Calculated properties

Formula	Symmetry	Case	Method	Remark	Result
BaNb₂O₄	Pbcm, No. 57	-	hybrid DFT (HSE06)	-	high-frequency dielectric constant 7.96; refractive index n 2.82; optical birefringence 0.960; reflectivity below the band gap 0.227; electronic polarizability volume 16.7 Å³ per formula unit
In₂SiF₆	Fmmm, No. 69	electrons in the conduction band	HSE06 with spin–orbit coupling	-	max. power factor/τ (T = 300 K) 5.7 ×10¹⁰ W/(m K² s); max. power factor/τ (T = 600 K) 17 ×10¹⁰ W/(m K² s); max. power factor/τ (T = 900 K) 34 ×10¹⁰ W/(m K² s)
Lu4Zr3O12	P-1	electrons	HSE06 with spin–orbit coupling	-	max. power factor/τ (T = 300 K) 6.8 ×10¹⁰ W/(m K² s); max. power factor/τ (T = 600 K) 14 ×10¹⁰ W/(m K² s); max. power factor/τ (T = 900 K) 17 ×10¹⁰ W/(m K² s)
Ca₂(PO₄)Cl	Pbcm, No. 57	hole-type charge carriers	r2SCAN with spin–orbit coupling	-	max. power factor/τ (T = 300 K) 14 ×10¹⁰ W/(m K² s); max. power factor/τ (T = 600 K) 25 ×10¹⁰ W/(m K² s); max. power factor/τ (T = 900 K) 29 ×10¹⁰ W/(m K² s)
BaZr₃O₄F₆	Fm3̄m, No. 225	T = 300 K	DFT (r2SCAN)	-	frequency at which the normalised accumulated lattice thermal conductivity reaches 50% 67 cm⁻¹; frequency at which the normalised accumulated lattice thermal conductivity reaches 90% 212 cm⁻¹
VO(OH)₂	C2/c, No. 15	T = 600 K	r2SCAN+U+rVV10	-	median velocity of phonons carrying heat along the best-conducting direction 3.5 km s⁻¹; median relaxation time of heat-carrying phonons along the highest-κ direction 3.9 ps
YScW₂N₆	C2/c, No. 15	-	DFT (r2SCAN)	-	first moment of the normalized yttrium partial phonon density of states 176 cm⁻¹; first moment of the normalized scandium partial phonon density of states 249 cm⁻¹; first moment of the normalized tungsten partial phonon density of states 200 cm⁻¹; first moment of the normalized nitrogen partial phonon density of states 529 cm⁻¹
YPO₄·2H₂O	C2/c, No. 15	hole-type charge carriers	r2SCAN with spin–orbit coupling	The holes are so heavy that they may hop rather than move in bands, which the calculation assumes	max. power factor/τ (T = 300 K) 13 ×10¹⁰ W/(m K² s); max. power factor/τ (T = 600 K) 17 ×10¹⁰ W/(m K² s); max. power factor/τ (T = 900 K) 18 ×10¹⁰ W/(m K² s)
MgAl₂	I4₁/amd, No. 141	-	DFT (r2SCAN)	-	T_c using a Morel–Anderson pseudopotential μ* of 0.10 2.0 K; T_c using a Morel–Anderson pseudopotential μ* of 0.16 0.45 K
ZnBeSe₂	Pna2₁, No. 33	-	DFT (r2SCAN)	-	high-frequency edge of the phonon DOS 528 cm⁻¹; highest zone-center longitudinal optical phonon frequency 528 cm⁻¹; first moment of the normalized phonon density of states 235 cm⁻¹; first-moment Debye temperature 451 K; width of the widest forbidden frequency range between phonon bands 203 cm⁻¹; zero-point energy (ZPE) 43.7 meV atom⁻¹
BaAu₂GeSe₂S₂	C2, No. 5	-	r2SCAN and r2SCAN+rVV10	signs depend on the cell's orientation	linear electro-optic coefficient r41 -1.16 pm/V; linear electro-optic coefficient r22 -0.56 pm/V
Nb₄Ni₄Si₇	I4/mmm, No. 139	-	DFT (r2SCAN)	-	average on-site IFC (Nb) 211 N/m; average on-site IFC (Ni) 179 N/m; average on-site IFC (Si) 182 N/m
FeSO₄	Pnma, No. 62	-	r2SCAN+U	without LO-TO splitting	highest Γ-point phonon frequency 1208 cm⁻¹
half-Heusler TiPtSn	-	-	DFT (r2SCAN)	-	average static dielectric constant 23.9; average polar phonon energy 29 meV; mean phonon frequency 21 meV
MgV4O10	Amm2	at 300 K	r2SCAN+U	-	3rd-order/2nd-order force ratio in percent for thermal displacements with classical statistics 16; percent 4-phonon contribution to τ⁻¹ of heat-carrying phonons 27; Wigner coherence term as a percentage of total κ_L 16
Sm₂SiO₄Se	Pbcm, No. 57	-	DFT (r2SCAN)	-	% change in a per 1% change in cell volume 0.33; per cent change in b-axis length for a unit-cell volume change of 1 per cent 0.31; linear strain along c (%) per 1% increase in volume 0.36